Calculated properties

ZrTiPd₂Cu₂Al₂ in P4̄m2, No. 115 was studied in r²SCAN, where its bulk modulus K equals 155 GPa.
Cu₆SnSi in Pmm2, No. 25 was studied in r²SCAN, where its intensity reflection coefficient at 450 nm equals 58 %, its intensity reflection coefficient at 550 nm equals 52 %, its intensity reflection coefficient at 633 nm equals 41 % and its intensity reflection coefficient at 650 nm equals 39 %.
YRuZn in Pnma, No. 62 was studied in r²SCAN, where its 4d-projected local density of states at the Fermi level per eV per yttrium atom equals 0.36, its 4d-projected local density of states at the Fermi level per eV per ruthenium atom equals 0.85 and its 3d-projected local density of states at the Fermi level per eV per zinc atom equals 0.020.
Lu₃TaO₇ in C222₁, No. 20 was studied in r²SCAN, where its O 2p orbital occupancy per atom equals 4.9 and its mean energy of the filled oxygen 2p states measured from the valence band edge equals -2.54 eV.
Within r²SCAN, NiRhPtGe in Fmmm, No. 69 is found to have a distance between the nearest nickel and germanium atoms of 2.43 Å, a distance between the nearest rhodium and germanium atoms of 2.50 Å and a distance between the nearest nickel and platinum atoms of 2.64 Å.
Within r²SCAN+rVV10, Li2MnUTe4 in P2/m is found to have a net magnetization of 0.88 Bohr magnetons per atom.
Within HSE06, Ca₂RuAgN in P4/mmm, No. 123 is found to have a computed band gap of 0.00 eV.
Mg2BeBr6 in C2/c was studied in r²SCAN+rVV10, where its valence-band separation E_v1 − E_v2 equals 0.00 eV.
C₅H₁₃ClN₂O in P2₁, No. 4 was studied in r²SCAN+rVV10, where its valence-band separation E_v1 − E_v2 equals 0.00 eV.
V6AlGe in Pm-3 was studied in r²SCAN, where its mean net atomic charge of V from Bader analysis equals 0.29 e, its mean net atomic charge of Al from Bader analysis equals -0.30 e and its mean net atomic charge of Ge from Bader analysis equals -1.43 e.
Within r²SCAN, CaAc₂IrO₆ in P2₁/c, No. 14 is found to have a depth of the other spin channel's band edge below the valence band maximum of 0.22 eV and an opposite-spin CBM relative to the overall CBM of 2.73 eV.
C₃₀H₂₂ in P1̄, No. 2 was studied in r²SCAN+rVV10 shifted to the HSE06 gap, where its n_∞ equals 1.84, its high-frequency relative permittivity equals 3.38, its index of refraction at 589 nm equals 1.91, its long-wavelength birefringence equals 0.297, its Δn at 589 nm equals 0.347 and its Abbe no. equals 16.
Within r²SCAN+rVV10, AsOF₃ (arsenic oxytrifluoride) in P1, No. 1 is found to have a mean net atomic charge of As from Bader analysis of 3.10 e, a mean net atomic charge of O from Bader analysis of -1.12 e and a mean net atomic charge of F from Bader analysis of -0.66 e.
Ra₂Rh₃O₈ in P1̄, No. 2 was studied in r²SCAN, where its distance between the nearest rhodium and oxygen atoms equals 1.94 Å and its distance between the nearest radium and oxygen atoms equals 2.59 Å.
CeRh in Cmcm was studied in r²SCAN, where its unscreened intraband plasma energy equals 3.69 eV, its minimum principal-axis bare plasma energy ħω_p,min equals 3.33 eV, its lowest plasmon excitation energy equals 11.67 eV, its solar absorptance at zero transmittance equals 43 %, its T_vis of a 10 nm film equals 17 % and its width of the energy range where the principal components of Re ε differ in sign equals 0.00 eV.
Within r²SCAN, Ba₂PdPt₂ in C2/c, No. 15 is found to have a density of states at the Fermi energy of 0.27 per eV per atom.